Task: estimate the HSE06+D3 result for CO₂ in Pnma (at 3 GPa) (remark: doubtful: two programs disagree under rVV10).
Answer: lattice parameter a 8.618 Å